1. CeBaO3 in Imma: r²SCAN shifted to the HSE06 gap zero-frequency electronic refractive index 2.06, ε_inf 4.24, refractive index at 589 nm 2.12, long-wavelength refractive-index anisotropy 0.028, birefringence Δn at 589 nm 0.030, constringence 25
2. Th3HgC in Pm-3m: r²SCAN imaginary part of the interband dielectric function at 3 eV 9.2, imaginary part of the interband dielectric function at 5 eV 6.9
3. Al9PtBa in P63/mmc: r²SCAN 400–700 nm absorption cross section per volume of a sphere in water in the small-particle limit 9.1 μm²/μm³, 700–1350 nm absorption cross section per volume of a sphere in water in the small-particle limit 3.3 μm²/μm³
4. Mg2CuBaS4 in Cmcm: r²SCAN electric field gradient Vzz at Ba -3.43 ×10²¹ V/m², asymmetry parameter of the electric field gradient at Ba 0.77, magnitude of the Ba quadrupole coupling constant 19.6 MHz, max. NQR freq. (Ba) 10.7 MHz, electric field gradient Vzz at Cu -3.31 ×10²¹ V/m², asymmetry parameter of the electric field gradient at Cu 0.78